Calculated properties

| Crystal | System | Method | Remark | Maxwellian electron-impact ionization rate coefficient at T$_e$ = 2 eV [m³/s] | Maxwellian electron-impact ionization rate coefficient at T$_e$ = 3 eV [m³/s] | Maxwellian electron-impact ionization rate coefficient at T$_e$ = 5 eV [m³/s] | Maxwellian electron-impact ionization rate coefficient at T$_e$ = 10 eV [m³/s] |
|---|---|---|---|---|---|---|---|
| gaseous PbCl | name: lead monochloride | binary-encounter-Bethe (BEB) theory on G0W0 levels//ωB97X-D3(BJ) | not checked against measurements; too low, as an outer core shell is left out | 1e-15 | 5.1e-15 | 2.3e-14 | 8.6e-14 |
| gaseous ZrCl4(py) | name: tetrachloro(pyridine)zirconium | binary-encounter-Bethe (BEB) theory on G0W0 levels//ωB97X-D3(BJ) | not checked against measurements | 6.3e-16 | 5.9e-15 | 4.1e-14 | 2.2e-13 |
| gaseous In(NCO)3 | name: tris(isocyanato)indium | binary-encounter-Bethe (BEB) theory on G0W0 levels//ωB97X-D3(BJ) | not checked against measurements | 1.9e-16 | 1.9e-15 | 1.5e-14 | 9.3e-14 |
| gaseous ScH2(OH) | name: dihydrido(hydroxo)scandium | binary-encounter-Bethe (BEB) theory on G0W0 levels//ωB97X-D3(BJ) | not checked against measurements | 3.1e-16 | 2.3e-15 | 1.3e-14 | 5.9e-14 |